Calculations on LaBaS2F in P4/nmm, tetragonal with r2SCAN+rVV10 yield a La quadrupolar coupling constant CQ (absolute value) of 65.1 MHz, a highest zero-field quadrupole resonance frequency of the La nuclei of 14.0 MHz, a Vzz at the F nucleus of 0.81 ×10²¹ V/m² and an asymmetry parameter of the electric field gradient at F of 0.00.

With r²SCAN, we obtain for NaBCl4 in I-42m, tetragonal a B quadrupolar coupling constant CQ (absolute value) of 0.014 MHz, a highest zero-field quadrupole resonance frequency of the B nuclei of 0.007 MHz, a Vzz at the Cl nucleus of 21.6 ×10²¹ V/m², an asymmetry parameter of the electric field gradient at Cl of 0.24, a Cl quadrupolar coupling constant CQ (absolute value) of 42.8 MHz and a highest zero-field quadrupole resonance frequency of the Cl nuclei of 21.6 MHz.